First-principles data

formula & symmetry & system & functional & remark & result \\
\hline
Co2 Ho1 In1 (100) & Pmma & top layer a half-occupied layer of Co, then HoCoIn & r2SCAN meta-GGA & 4f moments left out & m$_{loc}$ of the uppermost Co sites 2.02 μB \\
Heusler Co2NbAl & Fm-3m & (100) surface, ending in half a plane of Co over NbAl & r2SCAN meta-GGA & - & m$_{loc}$ of the uppermost Co sites 0.96 μB \\
Rb$_2$RuO$_4$(101) surface & Pnma & outermost layer half a layer of O, subsurface half a layer of O and RuO$_2$ & r2SCAN meta-GGA & - & m$_{loc}$ of the uppermost Ru sites 0.79 μB \\
Gd$_2$IrO$_6$(010) surface & P2$_1$2$_1$2$_1$ & outermost layer Gd, subsurface O & r2SCAN meta-GGA & - & m$_{loc}$ of the uppermost Gd sites 6.76 μB; m$_{loc}$ of the uppermost Ir sites 1.07 μB \\
ScFe$_2$Si$_2$(110) surface & Pbcm & outermost layer Si, subsurface Fe & r2SCAN meta-GGA & - & m$_{loc}$ of the uppermost Fe sites 2.12 μB \\
Rb2Gd4Cu4S9 & C2/m & (001) surface, ending in Cu over S & r2SCAN meta-GGA & - & m$_{loc}$ of the uppermost Gd sites 6.95 μB \\
SnVO(PO$_4$) & P$\bar{1}$ & (010) surface, outermost layer half a layer of O, subsurface V & r2SCAN+U & - & m$_{loc}$ of the uppermost V sites 1.39 μB \\
Co$_{21}$Ge$_2$B$_6$(111) surface & Fm$\bar{3}$m & outermost layer 3 Co, subsurface 3 Co and 3 B & r2SCAN meta-GGA & - & m$_{loc}$ of the uppermost Co sites 1.41 μB \\
FePd3Pt4 & I4/mmm & (101) surface, ending in half a plane of Fe over Pt & r2SCAN meta-GGA & - & m$_{loc}$ of the uppermost Fe sites 3.54 μB; m$_{loc}$ of the uppermost Pt sites 0.32 μB; m$_{loc}$ of the uppermost Pd sites 0.17 μB \\
Ca2Mn3O8 & C2/m & (100) surface, ending in Ca over 4 O & r2SCAN+U & - & m$_{loc}$ of the uppermost Mn sites 2.61 μB \\
inverse spinel NiGa$_2$O$_4$(001) surface & P4$_1$22 & outermost layer half a layer of Ga, subsurface NiGaO$_4$ & r2SCAN+U & - & m$_{loc}$ of the uppermost Ni sites 1.63 μB \\
CrF5 & Pbcm & (100) surface, ending in F over F and Cr & r2SCAN+U+rVV10 & - & m$_{loc}$ of the uppermost Cr sites 0.83 μB \\
Mn5SiB2 & I4/mcm & (001) surface, ending in half a plane of Si over 2 Mn & r2SCAN meta-GGA & - & m$_{loc}$ of the uppermost Mn sites 3.01 μB \\
SrZnCr(PO$_4$)$_2$(01$\bar{1}$) surface & P$\bar{1}$ & outermost layer 2 O, subsurface O and Cr & r2SCAN+U & - & m$_{loc}$ of the uppermost Cr sites 3.13 μB \\
NpAsS(010) surface & P2$_1$/m & outermost layer NpAsS, subsurface NpAsS & r2SCAN meta-GGA & - & m$_{loc}$ of the uppermost Np sites 3.58 μB \\
Ni$_5$Si(131) surface & Cmmm & outermost layer Ni$_5$Si, subsurface Ni$_5$Si & r2SCAN meta-GGA & - & m$_{loc}$ of the uppermost Ni sites 0.54 μB \\
La$_3$VO$_5$(OH)$_3$(121) surface & P2$_1$/m & outermost layer H (out of VO$_2$H), subsurface O (out of O$_2$H), OH (out of O$_2$H), 4 O, VO$_2$ (out of VO$_2$H) and 3 La & r2SCAN+U & - & m$_{loc}$ of the uppermost V sites 0.69 μB \\
Gd$_8$Sn$_3$O$_8$(001) surface & C2/m & outermost layer half a layer of Sn, subsurface O & r2SCAN meta-GGA & - & m$_{loc}$ of the uppermost Gd sites 6.82 μB \\
Ti$_3$AuAl$_2$(131) surface & Cmmm & outermost layer Ti$_3$AuAl$_2$, subsurface Ti$_3$AuAl$_2$ & r2SCAN meta-GGA & - & m$_{loc}$ of the uppermost Ti sites 1.08 μB \\
FeTi$_4$S$_8$(20$\bar{1}$) surface & C2/m & outermost layer half a layer of Fe, subsurface 4 S & r2SCAN meta-GGA & - & m$_{loc}$ of the uppermost Fe sites 2.92 μB \\
SrCoRuO$_6$(11$\bar{2}$2) surface & P312 & outermost layer O, subsurface 2 O & r2SCAN+U & - & m$_{loc}$ of the uppermost Ru sites 0.25 μB \\
BaSr$_2$O(111) surface & Fd$\bar{3}$m & outermost layer half a layer of Sr, subsurface Ba & r2SCAN+rVV10 & - & m$_{loc}$ of the uppermost Ba sites 0.29 μB \\
TaCoP(001) surface & Pnma & outermost layer Co, subsurface P & r2SCAN meta-GGA & - & m$_{loc}$ of the uppermost Co sites 1.41 μB \\
CuCrZrS$_4$(110) surface & Imma & outermost layer half a layer of Cu, subsurface S & r2SCAN meta-GGA & - & m$_{loc}$ of the uppermost Cr sites 2.67 μB \\